| crystal | space group | theory | average DOS within approximately ±0.4 eV of the Fermi level [states/eV per atom] |
|---|---|---|---|
| As$_2$LaNi$_2$ | Cmme, No. 67 | AM05 | 0.484 |